Simulation summary

We ran r2SCAN on ordered PtGe$_{0.25}$Si$_{0.75}$ [Pm] (under biaxial strain of -2.4% in the (100) plane) and found that its V/N is 15.1 A^3/atom.
We ran LDA on AgCrO$_2$ [C2/m] (under biaxial strain of +0.75% in the (010) plane) and found that its highest spin magnetic moment among all atomic sites is 2.821 Bohr magnetons.
When Sr$_2$CuCrO$_4$ [P4/mmm] is calculated with PBE (remark: not the ground state), the DOS near E$_F$ (about ±0.2 eV) is 0.337 states/eV per atom, the spin polarization near the Fermi level is 67.21 % and the highest spin magnetic moment among all atomic sites is 2.836 Bohr magnetons.
When cubic CaTiO$_3$ [Pm$\bar{3}$m] is calculated with PBE (remark: doubtful), the orientationally averaged effective hole mass (harmonic average) is 1.182 m0.
Experimentally, NiCl2 (R-3m) has an ordered moment of 2.11 μB (CdCl2 type, for Ni). When CdCl2-type NiCl2 [R-3m] is calculated with PBE+D3(BJ), the highest spin magnetic moment among all atomic sites is 1.444 Bohr magnetons.
We ran HSE06 on an atomically thin sheet of ordered MoS$_{1.5}$Se$_{0.5}$ (both in-plane lattice constants changed by +0.5%) and found that its computed E$_g$ (direct) is 2.093 eV.
We ran revTPSS on ZnFeGa$_4$O$_8$ [F$\bar{4}$3m] (under an applied pressure of 9 GPa) and found that its computed bandgap energy is 0.00 eV.
When unstrained TiN (cubic, Fm-3m) is measured, the shear modulus is 192 GPa and the Young's modulus is 370 GPa. We ran RPBE on TiN [Fm$\bar{3}$m] (in the InN lattice) and found that its DOS near E$_F$ (about ±0.2 eV) is 0.722 states/eV per atom, its mean magnitude of the group velocity on the Fermi surface is 4.615 10⁵ m/s, its polycrystalline shear modulus in the Voigt-Reuss-Hill approximation is 33.17 GPa, its aggregate Young's modulus Y (VRH) is 78.92 GPa, its elastic stiffness c11 is 43.59 GPa and its elastic stiffness c12 is 41.76 GPa.